First-principles data

- 4 Pd atoms clustered on an α-cristobalite SiO2(101) surface having 4.9 single surface hydroxyls (one OH per Si) per nm², most favorable adsorption geometry found, cluster unreacted with the surface: r2SCAN+rVV10 (remark: this method missed its lab check; may include a change of the surface itself; rests on an intact structure that is metastable against reacting with the surface) E_(N−1) + E1 − EN (adsorbed clusters and isolated adatom) 1.88 eV
- clean Ru(0001) surface, reaction [C8H10N]* + Hf(NMe2)4 → NMe2* + [C8H10N]Hf(NMe2)3* (Hf(NMe2)4 = tetrakis(dimethylamido)hafnium) at a full inhibitor layer of N,N-dimethylaniline (bound by PhNMe2 → C8H10N* + ½ H2; 1.9 per nm²), 1.57 nm² periodic slab, gas held at 10 Pa: transition-state theory on optB88-vdW//r2SCAN+rVV10 (remark: not checked against measurements; a structure isn't fully relaxed; from a constrained structure, not a true saddle; the final products' energy is unknown; with estimated vibrations) log10 of net reaction events per site per second at 150 °C, disregarding competing reactions -46.2, log10 of net reaction events per site per second at 250 °C, disregarding competing reactions -38.6, log10 of net reaction events per site per second at 350 °C, disregarding competing reactions -33.5
- a-Si3N4 with 4.3 NH2/nm² and 4.3 NH/nm², reaction C4H7O2* + H2 → nPrCOOH + H* at a full inhibitor layer of butanoic acid (bound by nPrCOOH + NH2* → C4H7O2* + NH3; 4.3 per nm²), 1.16 nm² periodic slab, gas held at 10 Pa: transition-state theory on optB88-vdW//r2SCAN+rVV10 (remark: r2SCAN+rVV10 missed its lab check on layers' densities and losses; its edge-sharing tetrahedra may be unusually reactive; one patch of a glass that a learned potential made; the loss may only thin the layer; the slab has a lower form) log10 of net reaction events per site per second at 150 °C, disregarding competing reactions -20.2, log10 of net reaction events per site per second at 250 °C, disregarding competing reactions -15.9, log10 of net reaction events per site per second at 350 °C, disregarding competing reactions -13.0, log10 of net reaction events per site per second at 450 °C, disregarding competing reactions -10.9
- perovskite-type SrTiO3 co-doped on the Ti sublattice with 1 Mg and 2 Ta per 4 formula units, lowest arrangement found, stress-free, space group P-1, pseudocubic axes a ≤ b ≤ c, single domain at 0 K and fixed strain: r2SCAN+rVV10 with PBEsol's Born charges and ε∞ (remark: this method missed its lab check; functionals disagree over twofold along one direction; its symmetry isn't settled; omits the quantum motion that keeps real SrTiO3 non-polar) ⟨εs⟩ 175, static dielectric tensor component εaa 207, static dielectric constant along b 131, static εr along c 187
- a-InGaZnO4 (cooling rate 270 K/ps), O atom (bonded to 2 Ga and 1 Zn; 3.36 Å from the defect) at an O vacancy holding two H (charge +2; as one H on metal and a hydroxyl; the missing O was bonded to 3 Zn; nearest metals Zn at 1.8 Å, Zn at 2.2 Å, Zn at 2.5 Å, Zn at 3.2 Å and In at 3.7 Å): HSE06 on r2SCAN geometries (remark: such values missed their lab check; a learned potential made the glass) C_Q (e²qQ/h) of ¹⁷O 4.52 MHz
- Cu2O(100) with 5.6 bridging OH/nm² (model of native copper oxide), full inhibitor layer of ethanol (bound by EtOH + OH* → C2H5O* + H2O), 1.43 nm² supercell, coverage of 5.6 molecules/nm²: rev-vdW-DF2//r2SCAN+rVV10 (remark: r2SCAN+rVV10 missed its lab check on layers' densities and losses) mean ΔEr per molecule -0.16 eV, re-adsorption reaction energy of the least strongly bound molecule -0.16 eV
- aqueous-phase hydrolysis of the Sn-O linkage by water in the Sn(OH)3-OSn(OH)3 cluster representing SnO2, extra explicit H2O: 3, medium: pure water, reaction: hydrolysis: B3LYP-D4/C-PCM (remark: this method missed its lab check; the metal has fewer neighbors than in many solids, so may react far more easily than its film; the metal may hold too few waters; ωB97M-V's barriers on metals are below measured ones; forms with a further bridge, which can be much lower, were left out) Gibbs energy change at 25 °C on going from the structure at the foot of the ωB97M-V barrier to the one at its top 43.5 kJ mol⁻¹
- a (111) superlattice of rock-salt MgO and BeO, 4 and 2 cation planes in turn, stress-free, space group Cm, pseudocubic axes a ≤ b ≤ c, single domain at 0 K and fixed strain: LDA (remark: not checked against measurements; the rock-salt cell is partly reconstructed; functionals give different space groups; r2SCAN+rVV10 misses the rise in permittivity seen in real (Be,Mg)O films) lowest principal static dielectric constant 8.11, intermediate principal static relative permittivity 11.2, largest principal static dielectric constant 11.3
- gaseous Cr(CO)5, name: pentacarbonylchromium: ωB97M-V//ωB97X-D3(BJ) (remark: not checked against measurements) EA (adiabatic) 1.89 eV, VDE of the anion 2.21 eV
- RuH(PF3)2* → RuH(PF3)* + PF3* step on ruthenium/silicon-terminated CsCl-type RuSi(110): harmonic transition-state theory on r2SCAN+rVV10//rev-vdW-DF2 (remark: the same calculation in rev-vdW-DF2 missed its lab check on barriers) log10 of the forward rate constant in s⁻¹ at 200 °C 0.6, log10 of the forward rate constant in s⁻¹ at 300 °C 2.7, log10 of the forward rate constant in s⁻¹ at 400 °C 4.2, log10 of the reverse rate constant in s⁻¹ at 300 °C, per site at unit coverages 3.5
- WSi2 (I4/mmm), C11b structure, under a constant hydrostatic tension of 2 GPa, in tension along [001], other stresses relaxed, stress and strain counted from the hydrostatic state: r2SCAN (remark: past the first instability in r2SCAN) volume change at 10% tensile strain 6.7 %, volume change at 12.5% tensile strain 8.3 %, volume change at 15% tensile strain 10.0 %, volume change at 16.2% tensile strain 11.0 %, volume change at 17.5% tensile strain 11.9 %, volume change at 20% tensile strain 13.8 %
- clean Cu(111) surface, surface Cu atom (bonded to 9 Cu, and to Cl of the adsorbate; level with the adsorbate-free surface's top heavy atom; one of 9 alike) beside reacted SbCl3 (split into Sb (on Cu) and 3 × Cl (on Cu)), adsorbed at an areal density of 1.14/nm²: RPBE ΔSCF on r2SCAN+rVV10 geometries (remark: its lab check passed, but had no case like this; other products may be lower) Cu 2p3/2 binding energy (referenced to the Fermi level, calibrated to one measured line) 932.65 eV, ΔBE(Cu 2p3/2) vs. the substrate peak -0.16 eV
- Hf0.5Zr0.5O2 in space group Pca2₁ (No. 29), Hf16Zr16O64 SQS (one configuration), (111) film, in-plane strain 0% biaxial, single domain, long axis labelled 1, polarization axis labelled 3 with its sense taken from the fluorite parent: LDA (remark: not checked against measurements) piezoelectric stress coefficient e33 -1.61 C m⁻², piezoelectric stress coefficient e31 -1.23 C m⁻², piezoelectric stress coefficient e32 -1.52 C m⁻², piezoelectric stress coefficient e15 -0.17 C m⁻², piezoelectric stress coefficient e24 0.74 C m⁻²
- Si(100)-(2×1):H with H–Si–Si–H dimers, C atom (in C7H10Ru; bonded to 3 C and Ru) of the adsorbed product of the step Si-H* + Ru(EtCp)(dmpd) → Si-Ru(EtCp)* + Hdmpd (dmpd = 2,4-dimethylpentadienyl), adsorbed at an areal density of 0.85/nm²: r2SCAN on r2SCAN+rVV10 geometries (remark: the product may have lower forms) net Bader charge of the carbon atom in the ground state -0.07 e
- oxidative addition (OA) reaction between gaseous Ru(dmbd)(CO)2 and CH4 that produces gaseous RuH(dmbd)(CH3)(CO)2, dmbd: 2,3-dimethylbutadiene: transition-state theory with Eckart tunneling on ωB97M-V//ωB97X-D3(BJ) (remark: this method missed its lab check on rates; may be far slower at low pressure) log10 rate constant (cm3 molecule-1 s-1, 100 °C, high-P limit) -21.3, log10 rate constant (cm3 molecule-1 s-1, 200 °C, high-P limit) -19.6, log10 rate constant (cm3 molecule-1 s-1, 300 °C, high-P limit) -18.5, log10 rate constant (cm3 molecule-1 s-1, 400 °C, high-P limit) -17.7
- cubic Ni3Si (Pm-3m, cubic), substitutional N (N_Si) in the off-centre configuration: r2SCAN (remark: another form has nearly the same energy) ΔV_rel, 216-site supercell 2.3 Å^3, distance from the point-defect atom to the closest nickel atom 1.78 angstrom, off-centre displacement of the N defect atom from its site 0.94 angstrom, net atomic charge of the N defect atom from Bader analysis -0.96 e
- clean W(110) surface, reaction [C2H3O2]* + Ta(NMe2)5 → NMe2* + [C2H3O2]Ta(NMe2)4* (Ta(NMe2)5 = pentakis(dimethylamido)tantalum) at a full inhibitor layer of acetic acid (bound by AcOH → C2H3O2* + ½ H2; 7.4 per nm²), supercell area of 1.48 nm²: optB88-vdW//r2SCAN+rVV10 (remark: not checked against measurements; a surface atom is drawn up, over an unknown barrier; from a constrained structure, not a true saddle) transition-state energy referenced to the reactants at infinite separation 7.03 eV, ΔE‡ (from the adsorbed state) 7.86 eV
- ferroelectric Pca2_1 Hf0.5Zr0.5O2(001) film sandwiched between W(110) electrodes under short-circuit conditions, 8 cation planes thick, ordered alloy, bcc W strained to fit the film, abrupt single-domain model, polarization counted from cubic fluorite, with Ti in place of all the outermost cations at its top interface, polarized away from the top interface, planes counted from the interface that the polarization points away from: r2SCAN+rVV10 (remark: not checked against measurements) mean Bader charge per cation in cation plane 1 2.08 e, mean Bader charge per cation in cation plane 2 2.67 e, mean Bader charge per cation in cation plane 3 2.67 e, mean Bader charge per cation in cation plane 4 2.67 e, mean Bader charge per cation in cation plane 5 2.67 e, mean Bader charge per cation in cation plane 6 2.67 e
- free-standing rock-salt (Fm-3m) AlN(100) slab with 12 cation layers, unpassivated: LDA on r2SCAN+rVV10 geometries (remark: not checked against measurements) surface formation energy (mean of both faces) 1.71 J/m2, total energy with respect to the bulk wurtzite structure (space group P63mc) 332.3 meV per cation, energy of the crystal that it was cut from relative to the bulk wurtzite (P63mc) phase 188.1 meV per cation, absolute electrostatic potential energy difference between the vacuum regions on either side of the slab 0.00 eV
- gas-phase reaction SnMe3Cl → SnMe3 + Cl: a collision-limit estimate on CCSD(T)//PBE0-D3(BJ) (remark: not checked against measurements) log10 k∞ (s⁻¹), upper bound, 200 °C -28.5, log10 k∞ (s⁻¹), upper bound, 300 °C -20.6, log10 k∞ (s⁻¹), upper bound, 400 °C -15.1
- a Si dangling bond (backed by two N and one O) near the interface of Si4O5N2 on Si(001), 1.9 Å into the amorphous Si4O5N2 from interface 1, total charge 0, reaction: Si• + H2O → Si-OH + H: r2SCAN+rVV10 (remark: one path at one site in one model; an end point may not be fully relaxed; the path dips below its start; not checked against measurements) total-energy change from initial to final state -0.03 eV
- reaction Ni(tmeda)Cl2* → Ni(tmeda)Cl* + Cl* on Ni/Si-terminated NiSi(111), tmeda: tetramethylethylenediamine: rev-vdW-DF2 (remark: it probably has a faster way to split; further bonds break past the saddle) length of the breaking Ni-Cl bond in the transition state 3.20 angstrom, ν_imag of the transition state (magnitude, slab frozen) 37 cm^-1, net Bader charge on the adsorbate in the activated complex -0.68 e, ΔZPE‡ (forward) -0.01 eV
- H-passivated Si(001)-2×1, except at the reaction site, with a single C atom in the closest non-bonded top-layer site of the same type, reaction SiHCl3(g) → SiHCl2* + Cl* (dissociative adsorption) at the two atoms of one dimer (bare Si and bare Si), surface supercell of 2.36 nm²: HSE06-D3(BJ)//r2SCAN+rVV10 (remark: r2SCAN+rVV10 missed its lab check on barriers) transition-state energy relative to the adsorbed state 0.26 eV, apparent barrier referenced to separated reactants -0.36 eV, activation energy of the reverse reaction 2.30 eV, max(Ej − Ei) over all states i and later states j of the reaction path 0.26 eV
- Al2O3 (amorphous, 7.2 surface OH per nm²), Ge atom (bonded to 4 Cl, and to O of the surface) of intact adsorbed GeCl4, adsorbed at an areal density of 0.90/nm²: HSE06 ΔSCF on r2SCAN+rVV10 geometries (remark: not checked against measurements; one small patch, and a learned potential made the glass; the surface is metastable, as it has a lower form; a 3p hole stands in for the 3d one; a bond of the surface opens) ΔBE(Ge 3d5/2) vs. gas-phase GeCl4 (reference Ge bonded to 4 Cl) -1.85 eV